DFT (r2SCAN) run on full-Heusler CrRu₂Si finished: density = 9.23 g/cm³, energy above competing phases = -189 meV/atom, cohesive energy = 5.71 eV/atom
r2SCAN+rVV10 run on Ca16Mg7WBi16 (P1) finished: shear modulus = 21 GPa, Young's modulus = 52 GPa
DFT (r2SCAN) run on hexagonal Co₁₂Sc₂Si₇ (#174) (remark: the magnetic order is undecided) finished: net magnetic moment = 0.00 μB per atom
DFT (PBEsol) run on monoclinic Cu₈Ge₃ (#12) finished: volume = 12.4 Å³ per atom
DFT (r2SCAN) run on rhombohedral Hg₂Ti₅C₃(0001) surface (#166) finished: surface energy = 1.70 J/m²
hybrid DFT (HSE06) run on hexagonal GaSr₃Na₃As₄ (#186) finished: calculated least direct gap = 1.07 eV
DFT (r2SCAN) run on tetragonal NiSi₃P₄(211) surface (#121), spin polarization neglected (remark: may be polar) finished: surface energy = 1.04 J/m²
DFT (r2SCAN) run on orthorhombic Rh₄SrAs₃ (#62) finished: density = 8.27 g/cm³, energy above competing phases = 18 meV/atom, cohesive energy = 4.76 eV/atom, states at Fermi level = 0.42 per eV per atom
DFT (r2SCAN) run on trigonal Cu₁₈Sr₁₇NaP₁₈ (#164) finished: net magnetic moment = 0.00 μB per atom
DFT (r2SCAN) run on monoclinic Sc₄Se₂S₃(001) surface (#12) finished: surface energy = 0.48 J/m²
hybrid DFT (HSE06) run on alpha-ZnP2O6 (C2/c) finished: calculated least direct gap = 7.14 eV
hybrid DFT (HSE06) run on Pb2Mn3O8 (C2/m) finished: calculated band gap = 2.19 eV
r2SCAN+U run on rhombohedral FeZnLuO₄(101̄1) surface (#160) (remark: may be polar) finished: surface energy = 1.17 J/m²
DFT (r2SCAN) run on monoclinic Sn₃SiO₅(100) surface (#9) finished: surface energy = 0.27 J/m²
hybrid DFT (HSE06) run on monoclinic Sr₃P₂O₈ (#15) finished: calculated least direct gap = 6.87 eV
r2SCAN+rVV10 run on monoclinic Sb₄Se₃S₃ (#11) finished: density = 5.16 g/cm³, energy above competing phases = 1 meV/atom, cohesive energy = 3.15 eV/atom
r2SCAN, against HSE06's band edges run on orthorhombic SnAl₄O₇ (#31), iron in an interstitial position finished: defect's donor level, below the conduction-band bottom = 1.18 eV, defect's deepest level, from the nearer band edge = 2.29 eV
r2SCANh run on rhombohedral Zn₂SiO₄ (#148) finished: net magnetic moment = 0.00 μB per atom
hybrid DFT (HSE06) run on monoclinic AuPO₄ (#15) finished: formation energy = -1.35 eV per atom
DFT (r2SCAN) run on tetragonal Ni₃Np₂P₄ (#115) finished: bulk modulus = 136 GPa
DFT (r2SCAN) run on Hf6ON2 (P-31m) finished: bulk modulus = 189 GPa
the study of a defect (r2SCAN+rVV10, against HSE06's band edges) run on monoclinic Cd₂HgTe₃ (#9), lithium in an interstitial position finished: defect's formation energy in mid-gap, under the growth that favours it = 0.26 eV, interstitial's formation energy in mid-gap, from its element = -1.35 eV
r2SCAN, against HSE06's band edges run on tetragonal CdMgS₂ (#115), substitutional silver on the cadmium site finished: defect's acceptor level, above the valence-band top = 1.40 eV, defect's deepest level, from the nearer band edge = 1.40 eV
DFT (r2SCAN) run on Cd2Sb2O7 (Imma) finished: volume = 12.4 Å³ per atom
DFT (r2SCAN) run on Al24RuB7N32 (P1) (remark: the magnetic order is undecided) finished: largest atomic moment = 0.59 μB, magnetisation = 0.02 T, lead of parallel spins over the best other order = 0.0 meV per magnetic atom
the study of a defect (r2SCAN, against HSE06's band edges) run on tetragonal ZnMgSi₂As₄ (#82), substitutional iron on the silicon site finished: defect's formation energy in mid-gap, under the growth that favours it = 1.09 eV, defect's formation energy in mid-gap on its cheapest site, under the growth that favours it = 1.09 eV
r2SCAN+rVV10 run on cubic Au₃Nd₃Sb₄(100) surface (#220) finished: surface energy = 1.27 J/m²
DFT (r2SCAN) run on tetragonal Ni₄DyCaP₄ (#123) finished: formation energy = -1.01 eV per atom
hybrid DFT (HSE06) run on monoclinic CdTeO₄ (#13) finished: volume = 12.8 Å³ per atom
r2SCAN+rVV10 run on triclinic In₂₄AgAs₇Se₂₄ (#1) finished: shear modulus = 15 GPa, Young's modulus = 39 GPa
r2SCAN+rVV10 run on monoclinic Al₉Sr₁₉N₉(111̄) surface (#12) finished: surface energy = 0.69 J/m²
DFT (r2SCAN) run on WLi₂O₄-IV finished: calculated band gap = 4.17 eV [expt.: WLi2O4 (R-3): optical gap = 3.5 eV (indirect-transition Tauc fit, Kubelka-Munk Tauc plot)]